When the reaction Ru(CO)3(dmbd·H)* + H2 → RuH(CO)3* + dmbd·H2 on methylated amorphous SiO2 (a model of SiOCH), with 2.8 Si-CH3 and 1.4 OH per nm², carrying the product of O-H* + Ru(dmbd)(CO)3 → O-Ru(CO)3(dmbd·H)* (in-plane cell area 1.45 nm²) is calculated with r2SCAN+rVV10 (remark: one patch of a glass that a learned potential made; the slab may have a lower form), the Ru-H distance of the bond formed in the reaction, in the product geometry is 1.61 Å. When the reaction Ru(CO)3(tmm·H)* + H2 → Ru(CO)2(tmm·H)(H2)* + CO on hydroxylated monoclinic ZrO2(-111), with 4.5 bridging OH per nm², carrying the product of O-H* + Ru(tmm)(CO)3 → O-Ru(CO)3(tmm·H)* (1.33 nm² cell) is calculated with r2SCAN+rVV10, the Ru-H distance of the bond formed in the reaction, in the product geometry is 1.83 Å.